DFT results

migration of germanium in the plane of the coincidence interface between Ir(111) and the Ti-terminated (111) face of TiN, matched at 16:13 surface cells, rotated by 13.9°, TiN strained by 0.8% and 0.8% | PBEsol (remark: the same calculation in r2SCAN missed its lab check; an idealized interface) | energy of substitutional Ge above the most favourable Ge configuration there 0.00 eV
Ge diffusion along the coincidence interface of Cu(111) with Ta-terminated WC-type TaN(0001), matched at 4:3 surface cells, rotated by 30°, TaN strained by -0.6% and -0.6% | r2SCAN (remark: this method missed its lab check; an idealized interface) | energy of substitutional Ge above the most favourable Ge configuration there 0.00 eV | excess energy of the Ge_Cu–V_Cu defect complex over the most favorable Ge state there 0.33 eV | energy of the Ge interstitial/interstitialcy relative to the lowest-energy Ge configuration there 0.86 eV